With r2SCAN, we obtain for tetragonal Ag3La2PdSn4 (P-4m2, tetragonal) a heat of formation of -0.53 eV per atom.
With r2SCAN, we obtain for orthorhombic Ba2Pd2Si (Fdd2, orthorhombic) a heat of formation of -0.68 eV per atom.
With r2SCAN+rVV10, we obtain for tetragonal Cl6MgSnSr (P4_2nm, tetragonal) a heat of formation of -2.05 eV per atom.
With r2SCAN, we obtain for tetragonal Al2RhRu (P4/mmm, tetragonal) a heat of formation of -0.99 eV per atom.
Calculations on rhombohedral Ho3Li3S8Zr (R-3m, rhombohedral) with r2SCAN yield a heat of formation of -2.07 eV per atom.
Calculations on Ge2SiF8 (C2/m) with r2SCAN+rVV10 yield a heat of formation of -2.72 eV per atom.
Calculations on monoclinic BaGa2Pd2 (P2_1/c, monoclinic) with r2SCAN yield a heat of formation of -0.74 eV per atom.
With r2SCAN, we obtain for cubic O7Ru2Yb2 (Fd-3m, cubic) a heat of formation of -2.27 eV per atom.